DFT results

With DFT (PBE), we obtain for stannite Cu2MnSnSe4 in I-42m, no. 121 (sheared by +5.4% between the [001] and [100] axes) a N(E) within ~0.2 eV of E_F of 0.201 states/eV per atom, a DOS spin polarization near E_F of 7.01 % and a largest on-site spin moment of 4.569 Bohr magnetons.

With DFT (LDA), we obtain for Pt2Ni6GeSi7 in Pm, no. 6 (ε_biax = -2% in the (001) plane) a N(E) within ~0.4 eV of E_F of 0.327 states/eV per atom.